First-principles data

formula, space group, method, theoretical E_g [eV]
Tl3CeBi2S6, C2/m, HSE06, 1.62
ordered Sr₀.₂₅Ca₀.₇₅Ag, Pmm2, r2SCAN, 0.00
Rb₄CdPu₃O₁₂, Im-3m, r2SCAN, 0.37
Sr₂GaOsO₆, Fm-3m, HSE06, 2.00
NaVTcS₃, P-1, HSE06, 0.90
HgGeAsBr, P3m1, HSE06, 1.78
ZrMn2C2, P-3m1, r2SCAN, 0.00
Rb₂NbF₆, P-3m1, r2SCAN, 0.89